{"formula": "RhIr3Al4", "sg": "I4/mmm", "xc": "DFT (r2SCAN)", "volume-normalised absorption cross-section of a small spherical particle in water over 400–700 nm [μm²/μm³]": 16, "volume-normalised absorption cross-section of a small spherical particle in water over 700–1350 nm [μm²/μm³]": 6.4}
{"formula": "La3Pt2Sn4", "sg": "C2/m", "xc": "DFT (r2SCAN)", "volume-normalised absorption cross-section of a small spherical particle in water over 400–700 nm [μm²/μm³]": 15, "volume-normalised absorption cross-section of a small spherical particle in water over 700–1350 nm [μm²/μm³]": 6.7}